Calculated properties

compound & symmetry & system & method & remark & result & experiment \\
\hline
HgO (mercuric oxide) & I4/m & - & DFT-r2SCAN & - & density 9.095 g/cm³; mean distance to the nearest neighbour 2.036 Å; lattice constant a 9.140 Å; lattice constant c 3.787 Å; mean distance from the Hg site to its 4 nearest neighbours 2.304 Å & HgO (red, orthorhombic, Pnma): density = 11.1 g/cm³ (298 K) \\
HfNb2Au & P4/mmm & - & r²SCAN+SOC & - & density of states within about 0.2 eV of the Fermi level 0.745 states/eV per atom & - \\
Ag1 Al1 S4 Si1 & I-4 & - & r²SCAN+D4 & - & static dielectric constant 7.3 & - \\
FrRbNa2OBr2 & I4mm & - & DFT-PBEsol & - & volume 29.5 Å³ per atom & - \\
Cl1 Cs1 Na1 O2 & Cm & - & DFT-PBEsol & - & bulk modulus 20 GPa & - \\
PdTe2 & Pa-3 & - & DFT-r2SCAN & - & lattice constant a 6.667 Å; density 8.107 g/cm³; mean distance to the nearest neighbour 2.759 Å & PdTe2 (CdI2 type, P-3m1): density = 8.29 g/cm³ (polycrystal) \\
Bi2 Cu1 Mn1 O6 & C2/m & - & DFT-PBEsol & not the ground state; without LO-TO splitting & highest zone-center phonon frequency 621 cm⁻¹ & - \\
Cu2ZnSiS4 & Pc & +0.75% biaxial strain in the (001) plane & DFT-r2SCAN & - & energy relative to the unstrained cell 1.005 meV/atom; mean in-plane stress, positive in tension 1.192 GPa & - \\
ordered In0.25Ga0.75As0.5Sb0.5 & R3m & - & DFT-r2SCAN & - & lattice constant a 4.248 Å; lattice constant c 41.89 Å; density 5.459 g/cm³; mean distance to the nearest neighbour 2.551 Å & - \\
Al4 Cu1 Ti1 & Cmmm & - & DFT-HSE06 & - & computed band gap 0.00 eV & - \\
Mg3 S1 Te2 & Imm2 & - & AM05 & - & volume 29.6 Å³ per atom & - \\
Mo1 S6 Sn1 W1 & Cm & +2% uniaxial strain along [010], other dimensions held & MACE-MPA-0+D3(BJ) (machine-learned potential) & - & energy relative to the unstrained cell 4.882 meV/atom; uniaxial stress, positive in tension 3.911 GPa & - \\